First-principles data

Q: What does PBEsol ΔSCF on r2SCAN geometries give for the complex formed by substitutional Be on the Ga site and the Li interstitial in As1 Ga1 (charge 0, atom: Li with 1 Be at 2.41 Å, 3 Ga at 2.60 Å and 6 As at 2.68 to 2.89 Å, part of the defect) (remark: such values missed their lab check, which had only other elements; one k-point can split like atoms by about 0.3 eV; less sure, as charge may have moved towards the hole)?
A: The Li 1s XPS chemical shift vs. Li on the Ga site (q = -2) is 2.69 eV.

Q: What does HSE06 ΔSCF on r2SCAN geometries give for the complex formed by substitutional B on the Al site and substitutional Li on the Al site in Al1 N1 (charge -2, atom: Li with 4 N at 2.01 to 2.12 Å, part of the defect) (remark: such values missed their lab check, which had only other elements)?
A: The Li 1s XPS chemical shift vs. Li on the Al site (q = -2) is 0.20 eV.

Q: What does HSE06 ΔSCF on r2SCAN geometries give for Li on Mg's site next to a vacancy of O in MgO (Fm-3m) (charge +1, atom: Li with 5 O at 1.92 to 2.15 Å, part of the defect) (remark: such values missed their lab check, which had only other elements)?
A: The Li 1s XPS chemical shift vs. Li on the Mg site (q = -1) is 0.93 eV.

Task: estimate the PBEsol ΔSCF on r2SCAN geometries result for the complex formed by substitutional In on the Zn site and substitutional Li on the Zn site in O1 Zn1 (charge 0, atom: Li with 4 O at 1.94 to 2.00 Å, part of the defect) (remark: such values missed their lab check, which had only other elements).
Answer: Li 1s XPS chemical shift vs. Li on the Zn site (q = -1) 0.45 eV